First-principles data

## Co4La3Ge4 (space group I-43m)
r²SCAN results
electronic DOS at the Fermi energy: 0.43 per eV per atom

## La5Ru3 (space group P-1)
r²SCAN results
electronic DOS at the Fermi energy: 0.75 per eV per atom